Relaxed structures from a DFT study of the reaction I* + H* → HI(g) (recombinative desorption) at facing atoms of two dimer rows (Si-I and Ge-H) on otherwise clean Si(001)-2×1

They can include metastable forms and reference structures, such as a clean host or a free molecule. Learned potentials proposed many of the starting structures, and made any amorphous part.

A slab (GeH33ISi111), relaxed in r2SCAN+rVV10 with the first 64 atoms held:
146
Lattice="15.3748 0 0 0 15.3748 0 0 0 25" pbc="T T F"
H 1.922 0.789 6
H 5.766 0.789 6
H 9.609 0.789 6
H 13.453 0.789 6
H 1.922 3.055 6
H 5.766 3.055 6
H 9.609 3.055 6
H 13.453 3.055 6
H 1.922 4.633 6
H 5.766 4.633 6
H 9.609 4.633 6
H 13.453 4.633 6
H 1.922 6.899 6
H 5.766 6.899 6
H 9.609 6.899 6
H 13.453 6.899 6
H 1.922 8.476 6
H 5.766 8.476 6
H 9.609 8.476 6
H 13.453 8.476 6
H 1.922 10.742 6
H 5.766 10.742 6
H 9.609 10.742 6
H 13.453 10.742 6
H 1.922 12.32 6
H 5.766 12.32 6
H 9.609 12.32 6
H 13.453 12.32 6
H 1.922 14.586 6
H 5.766 14.586 6
H 9.609 14.586 6
H 13.453 14.586 6
Si 1.922 1.922 6.968
Si 5.766 1.922 6.968
Si 9.609 1.922 6.968
Si 13.453 1.922 6.968
Si 1.922 5.766 6.968
Si 5.766 5.766 6.968
Si 9.609 5.766 6.968
Si 13.453 5.766 6.968
Si 1.922 9.609 6.968
Si 5.766 9.609 6.968
Si 9.609 9.609 6.968
Si 13.453 9.609 6.968
Si 1.922 13.453 6.968
Si 5.766 13.453 6.968
Si 9.609 13.453 6.968
Si 13.453 13.453 6.968
Si 0 1.922 8.327
Si 3.844 1.922 8.327
Si 7.687 1.922 8.327
Si 11.531 1.922 8.327
Si 0 5.766 8.327
Si 3.844 5.766 8.327
Si 7.687 5.766 8.327
Si 11.531 5.766 8.327
Si 0 9.609 8.327
Si 3.844 9.609 8.327
Si 7.687 9.609 8.327
Si 11.531 9.609 8.327
Si 0 13.453 8.327
Si 3.844 13.453 8.327
Si 7.687 13.453 8.327
Si 11.531 13.453 8.327
Si 3.859 0 9.68
Si 7.617 0 9.681
Si 11.55 0 9.689
Si 15.317 0 9.678
Si 3.889 3.841 9.681
Si 7.662 3.847 9.693
Si 11.597 3.846 9.686
Si 15.371 3.841 9.682
Si 3.847 7.687 9.685
Si 7.612 7.687 9.68
Si 11.565 7.687 9.68
Si 15.325 7.687 9.681
Si 3.89 11.533 9.68
Si 7.662 11.527 9.693
Si 11.597 11.529 9.686
Si 15.371 11.534 9.682
Si 1.895 0 10.935
Si 9.571 0 10.938
Si 9.585 7.687 10.911
Si 9.64 3.844 10.951
Si 1.947 3.857 10.963
Si 1.891 7.688 10.961
Si 1.947 11.519 10.962
Si 9.64 11.53 10.951
Si 5.734 0 11.14
Si 13.432 0 11.14
Si 5.774 3.836 11.134
Si 13.493 3.838 11.13
Si 5.726 7.687 11.138
Si 13.441 7.687 11.138
Si 5.774 11.538 11.133
Si 13.493 11.537 11.13
Si 1.918 1.917 12.26
Si 9.607 1.921 12.279
Si 1.935 5.769 12.292
Si 9.615 5.794 12.267
Si 1.935 9.606 12.292
Si 9.616 9.579 12.268
Si 1.918 13.458 12.262
Si 9.607 13.454 12.28
Si 13.48 1.921 12.546
Si 5.684 5.755 12.533
Si 13.515 5.755 12.532
Si 5.683 9.62 12.533
Si 13.515 9.619 12.533
Si 5.744 13.456 12.549
Si 13.48 13.453 12.546
Si 5.745 1.918 12.55
Si 7.729 5.775 13.731
Si 7.729 9.597 13.731
Si 0.124 1.819 13.809
Si 7.774 1.798 13.808
Si 3.723 2.024 13.806
Si 11.445 2.017 13.791
Si 11.485 5.636 13.767
Si 3.693 5.712 13.827
Si 0.128 5.899 13.834
Si 0.129 9.476 13.833
Si 3.692 9.665 13.826
Si 11.486 9.74 13.769
Si 3.724 13.352 13.807
Si 11.445 13.36 13.791
Si 0.124 13.555 13.81
Si 7.772 13.575 13.808
Si 2.836 0.001 14.535
Si 10.551 0.001 14.543
Si 8.691 3.805 14.532
Si 1.004 3.86 14.526
Si 10.769 7.688 14.54
Si 1.005 11.514 14.526
Si 8.69 11.567 14.532
Si 8.421 7.686 14.912
Ge 3.086 7.688 15.055
Si 10.916 3.841 15.232
Si 3.222 3.851 15.231
Si 3.222 11.525 15.232
Si 10.916 11.535 15.232
Si 0.615 0 15.272
Si 8.323 -0.001 15.272
Si 0.6 7.687 15.341
H 3.766 7.689 16.437
I 7.875 7.686 17.314

A slab (GeH33ISi111), relaxed in r2SCAN+rVV10 with the first 64 atoms held:
146
Lattice="15.3748 0 0 0 15.3748 0 0 0 25" pbc="T T F"
H 1.922 0.789 6
H 5.766 0.789 6
H 9.609 0.789 6
H 13.453 0.789 6
H 1.922 3.055 6
H 5.766 3.055 6
H 9.609 3.055 6
H 13.453 3.055 6
H 1.922 4.633 6
H 5.766 4.633 6
H 9.609 4.633 6
H 13.453 4.633 6
H 1.922 6.899 6
H 5.766 6.899 6
H 9.609 6.899 6
H 13.453 6.899 6
H 1.922 8.476 6
H 5.766 8.476 6
H 9.609 8.476 6
H 13.453 8.476 6
H 1.922 10.742 6
H 5.766 10.742 6
H 9.609 10.742 6
H 13.453 10.742 6
H 1.922 12.32 6
H 5.766 12.32 6
H 9.609 12.32 6
H 13.453 12.32 6
H 1.922 14.586 6
H 5.766 14.586 6
H 9.609 14.586 6
H 13.453 14.586 6
Si 1.922 1.922 6.968
Si 5.766 1.922 6.968
Si 9.609 1.922 6.968
Si 13.453 1.922 6.968
Si 1.922 5.766 6.968
Si 5.766 5.766 6.968
Si 9.609 5.766 6.968
Si 13.453 5.766 6.968
Si 1.922 9.609 6.968
Si 5.766 9.609 6.968
Si 9.609 9.609 6.968
Si 13.453 9.609 6.968
Si 1.922 13.453 6.968
Si 5.766 13.453 6.968
Si 9.609 13.453 6.968
Si 13.453 13.453 6.968
Si 0 1.922 8.327
Si 3.844 1.922 8.327
Si 7.687 1.922 8.327
Si 11.531 1.922 8.327
Si 0 5.766 8.327
Si 3.844 5.766 8.327
Si 7.687 5.766 8.327
Si 11.531 5.766 8.327
Si 0 9.609 8.327
Si 3.844 9.609 8.327
Si 7.687 9.609 8.327
Si 11.531 9.609 8.327
Si 0 13.453 8.327
Si 3.844 13.453 8.327
Si 7.687 13.453 8.327
Si 11.531 13.453 8.327
Si 3.914 0 9.681
Si 7.674 0 9.68
Si 11.59 0 9.679
Si 15.355 0 9.69
Si 3.865 3.847 9.693
Si 7.64 3.842 9.68
Si 11.539 3.84 9.68
Si 15.308 3.846 9.688
Si 3.915 7.687 9.679
Si 7.681 7.687 9.684
Si 11.585 7.687 9.678
Si 15.343 7.687 9.684
Si 3.865 11.527 9.693
Si 7.639 11.533 9.68
Si 11.539 11.534 9.68
Si 15.308 11.529 9.688
Si 1.96 0 10.937
Si 9.636 0.001 10.937
Si 1.947 7.688 10.921
Si 1.888 3.847 10.956
Si 9.587 3.851 10.954
Si 9.643 7.688 10.95
Si 1.889 11.528 10.955
Si 9.587 11.524 10.954
Si 5.799 0 11.139
Si 13.474 0 11.142
Si 5.754 3.838 11.134
Si 13.412 3.838 11.134
Si 5.799 7.687 11.136
Si 13.466 7.688 11.139
Si 5.754 11.537 11.134
Si 13.412 11.537 11.134
Si 1.926 1.92 12.28
Si 9.61 1.918 12.263
Si 1.925 5.793 12.275
Si 9.604 5.767 12.275
Si 1.925 9.583 12.274
Si 9.604 9.608 12.276
Si 1.926 13.455 12.279
Si 9.61 13.458 12.262
Si 5.787 1.919 12.548
Si 5.836 5.758 12.532
Si 13.393 5.758 12.537
Si 5.835 9.616 12.532
Si 13.393 9.617 12.536
Si 5.786 13.455 12.548
Si 13.427 1.921 12.55
Si 13.427 13.454 12.55
Si 3.799 5.767 13.748
Si 3.799 9.608 13.748
Si 3.76 1.794 13.807
Si 11.405 1.821 13.811
Si 0.088 2.012 13.794
Si 7.806 2.033 13.809
Si 0.05 5.636 13.771
Si 7.842 5.717 13.803
Si 11.395 5.899 13.833
Si 11.396 9.476 13.834
Si 0.05 9.736 13.77
Si 7.841 9.656 13.804
Si 7.806 13.341 13.808
Si 0.089 13.36 13.793
Si 3.76 13.582 13.808
Si 11.404 13.554 13.81
Si 0.992 -0.001 14.545
Si 8.68 -0.001 14.542
Si 2.843 3.794 14.534
Si 10.519 3.862 14.527
Si 10.52 11.513 14.526
Si 2.843 11.581 14.534
Si 0.753 7.686 14.562
Si 8.456 7.687 14.949
Ge 3.14 7.688 15.018
Si 0.616 3.836 15.236
Si 8.302 3.867 15.236
Si 0.616 11.536 15.236
Si 8.302 11.507 15.235
Si 3.221 0.001 15.277
Si 10.901 0 15.267
Si 10.88 7.688 15.336
H 3.498 7.688 16.502
I 7.194 7.686 17.108

A slab (GeH35ISi111), relaxed in r2SCAN+rVV10 with the first 64 atoms held:
148
Lattice="15.3748 0 0 0 15.3748 0 0 0 25" pbc="T T F"
H 1.922 0.789 6
H 5.766 0.789 6
H 9.609 0.789 6
H 13.453 0.789 6
H 1.922 3.055 6
H 5.766 3.055 6
H 9.609 3.055 6
H 13.453 3.055 6
H 1.922 4.633 6
H 5.766 4.633 6
H 9.609 4.633 6
H 13.453 4.633 6
H 1.922 6.899 6
H 5.766 6.899 6
H 9.609 6.899 6
H 13.453 6.899 6
H 1.922 8.476 6
H 5.766 8.476 6
H 9.609 8.476 6
H 13.453 8.476 6
H 1.922 10.742 6
H 5.766 10.742 6
H 9.609 10.742 6
H 13.453 10.742 6
H 1.922 12.32 6
H 5.766 12.32 6
H 9.609 12.32 6
H 13.453 12.32 6
H 1.922 14.586 6
H 5.766 14.586 6
H 9.609 14.586 6
H 13.453 14.586 6
Si 1.922 1.922 6.968
Si 5.766 1.922 6.968
Si 9.609 1.922 6.968
Si 13.453 1.922 6.968
Si 1.922 5.766 6.968
Si 5.766 5.766 6.968
Si 9.609 5.766 6.968
Si 13.453 5.766 6.968
Si 1.922 9.609 6.968
Si 5.766 9.609 6.968
Si 9.609 9.609 6.968
Si 13.453 9.609 6.968
Si 1.922 13.453 6.968
Si 5.766 13.453 6.968
Si 9.609 13.453 6.968
Si 13.453 13.453 6.968
Si 0 1.922 8.327
Si 3.844 1.922 8.327
Si 7.687 1.922 8.327
Si 11.531 1.922 8.327
Si 0 5.766 8.327
Si 3.844 5.766 8.327
Si 7.687 5.766 8.327
Si 11.531 5.766 8.327
Si 0 9.609 8.327
Si 3.844 9.609 8.327
Si 7.687 9.609 8.327
Si 11.531 9.609 8.327
Si 0 13.453 8.327
Si 3.844 13.453 8.327
Si 7.687 13.453 8.327
Si 11.531 13.453 8.327
Si 3.908 0 9.682
Si 7.672 0 9.689
Si 11.595 0 9.682
Si 15.359 0 9.688
Si 3.859 3.842 9.686
Si 7.633 3.843 9.686
Si 11.55 3.842 9.685
Si 15.322 3.842 9.685
Si 3.897 7.687 9.677
Si 7.658 7.687 9.678
Si 11.589 7.687 9.677
Si 15.349 7.687 9.679
Si 3.859 11.533 9.686
Si 7.633 11.532 9.686
Si 11.55 11.533 9.685
Si 15.322 11.532 9.685
Si 1.956 0 10.943
Si 9.644 0 10.944
Si 1.941 7.688 10.93
Si 9.628 7.688 10.923
Si 1.899 3.848 10.958
Si 9.588 3.847 10.953
Si 1.898 11.526 10.958
Si 9.588 11.528 10.953
Si 5.791 0 11.145
Si 13.479 0 11.145
Si 5.74 3.835 11.134
Si 13.43 3.838 11.135
Si 5.778 7.688 11.135
Si 13.47 7.688 11.137
Si 5.74 11.54 11.134
Si 13.43 11.537 11.134
Si 1.921 1.918 12.279
Si 9.608 1.92 12.278
Si 1.891 5.779 12.264
Si 9.582 5.78 12.256
Si 1.891 9.596 12.265
Si 9.581 9.595 12.256
Si 1.921 13.456 12.278
Si 9.608 13.455 12.277
Si 5.774 5.757 12.532
Si 13.471 5.758 12.536
Si 5.773 9.618 12.532
Si 13.471 9.617 12.535
Si 5.757 1.92 12.556
Si 13.448 1.922 12.554
Si 5.757 13.456 12.557
Si 13.448 13.453 12.555
Si 3.733 1.796 13.823
Si 11.423 1.81 13.819
Si 0.099 2.021 13.81
Si 7.786 2.02 13.808
Si 0.117 5.708 13.798
Si 7.8 5.697 13.779
Si 3.736 5.787 13.756
Si 11.427 5.804 13.754
Si 3.736 9.589 13.757
Si 11.427 9.572 13.754
Si 0.116 9.667 13.798
Si 7.799 9.678 13.779
Si 0.099 13.353 13.81
Si 7.786 13.355 13.807
Si 3.733 13.579 13.824
Si 11.422 13.566 13.819
Si 2.803 3.801 14.536
Si 10.491 3.816 14.538
Si 2.802 11.574 14.537
Si 10.49 11.559 14.539
Si 0.985 0 14.555
Si 8.677 0 14.551
Si 8.334 7.688 14.923
Si 0.611 7.687 14.982
Si 10.742 7.688 15
Ge 3.05 7.688 15.055
Si 0.591 3.858 15.235
Si 8.277 3.864 15.228
Si 0.59 11.516 15.236
Si 8.275 11.512 15.228
Si 3.21 0.001 15.292
Si 10.903 0 15.274
H 0.095 7.687 16.382
H 11.269 7.688 16.393
H 3.646 7.688 16.466
I 7.394 7.687 17.215

A slab (GeH33ISi111), relaxed in r2SCAN+rVV10 with the first 64 atoms held:
146
Lattice="15.3748 0 0 0 15.3748 0 0 0 25" pbc="T T F"
H 1.922 0.789 6
H 5.766 0.789 6
H 9.609 0.789 6
H 13.453 0.789 6
H 1.922 3.055 6
H 5.766 3.055 6
H 9.609 3.055 6
H 13.453 3.055 6
H 1.922 4.633 6
H 5.766 4.633 6
H 9.609 4.633 6
H 13.453 4.633 6
H 1.922 6.899 6
H 5.766 6.899 6
H 9.609 6.899 6
H 13.453 6.899 6
H 1.922 8.476 6
H 5.766 8.476 6
H 9.609 8.476 6
H 13.453 8.476 6
H 1.922 10.742 6
H 5.766 10.742 6
H 9.609 10.742 6
H 13.453 10.742 6
H 1.922 12.32 6
H 5.766 12.32 6
H 9.609 12.32 6
H 13.453 12.32 6
H 1.922 14.586 6
H 5.766 14.586 6
H 9.609 14.586 6
H 13.453 14.586 6
Si 1.922 1.922 6.968
Si 5.766 1.922 6.968
Si 9.609 1.922 6.968
Si 13.453 1.922 6.968
Si 1.922 5.766 6.968
Si 5.766 5.766 6.968
Si 9.609 5.766 6.968
Si 13.453 5.766 6.968
Si 1.922 9.609 6.968
Si 5.766 9.609 6.968
Si 9.609 9.609 6.968
Si 13.453 9.609 6.968
Si 1.922 13.453 6.968
Si 5.766 13.453 6.968
Si 9.609 13.453 6.968
Si 13.453 13.453 6.968
Si 0 1.922 8.327
Si 3.844 1.922 8.327
Si 7.687 1.922 8.327
Si 11.531 1.922 8.327
Si 0 5.766 8.327
Si 3.844 5.766 8.327
Si 7.687 5.766 8.327
Si 11.531 5.766 8.327
Si 0 9.609 8.327
Si 3.844 9.609 8.327
Si 7.687 9.609 8.327
Si 11.531 9.609 8.327
Si 0 13.453 8.327
Si 3.844 13.453 8.327
Si 7.687 13.453 8.327
Si 11.531 13.453 8.327
Si 3.908 0 9.681
Si 7.67 0 9.686
Si 11.594 0 9.681
Si 15.359 0 9.687
Si 3.859 3.842 9.685
Si 7.633 3.843 9.683
Si 11.548 3.842 9.685
Si 15.324 3.843 9.686
Si 3.896 7.687 9.681
Si 7.662 7.688 9.682
Si 11.587 7.687 9.678
Si 15.351 7.687 9.68
Si 3.859 11.533 9.685
Si 7.633 11.532 9.683
Si 11.549 11.533 9.685
Si 15.324 11.532 9.686
Si 1.956 0 10.94
Si 9.641 0 10.94
Si 1.939 7.688 10.94
Si 9.632 7.688 10.934
Si 1.9 3.847 10.962
Si 9.587 3.846 10.953
Si 1.9 11.528 10.962
Si 9.586 11.53 10.952
Si 5.791 0 11.144
Si 13.478 0 11.143
Si 5.74 3.834 11.13
Si 13.43 3.834 11.132
Si 5.78 7.688 11.137
Si 13.471 7.688 11.135
Si 5.741 11.541 11.13
Si 13.43 11.541 11.132
Si 1.922 1.915 12.277
Si 9.605 1.917 12.274
Si 1.896 5.779 12.274
Si 9.577 5.777 12.266
Si 1.896 9.596 12.275
Si 9.577 9.598 12.265
Si 1.922 13.46 12.276
Si 9.605 13.458 12.273
Si 5.776 5.752 12.529
Si 13.471 5.756 12.529
Si 5.776 9.623 12.529
Si 13.47 9.619 12.529
Si 5.758 1.92 12.554
Si 13.446 1.919 12.554
Si 5.759 13.455 12.554
Si 13.446 13.456 12.554
Si 3.735 1.792 13.82
Si 11.418 1.804 13.814
Si 0.1 2.015 13.806
Si 7.786 2.024 13.807
Si 0.106 5.693 13.798
Si 7.794 5.688 13.785
Si 3.745 5.779 13.759
Si 11.438 5.796 13.76
Si 3.745 9.596 13.759
Si 11.437 9.58 13.76
Si 0.106 9.681 13.798
Si 7.793 9.687 13.785
Si 0.1 13.36 13.805
Si 7.786 13.35 13.806
Si 3.735 13.583 13.82
Si 11.417 13.571 13.814
Si 8.672 0 14.548
Si 2.81 3.796 14.533
Si 10.489 3.813 14.537
Si 2.81 11.579 14.533
Si 10.488 11.562 14.539
Si 0.994 0 14.551
Si 0.63 7.687 14.912
Si 8.315 7.687 14.918
Si 10.718 7.688 14.94
Ge 3.057 7.688 15.049
Si 0.598 3.848 15.231
Si 8.275 3.859 15.24
Si 0.598 11.527 15.231
Si 8.274 11.515 15.241
Si 3.219 0 15.296
Si 10.897 0 15.278
H 3.634 7.688 16.467
I 7.381 7.687 17.212
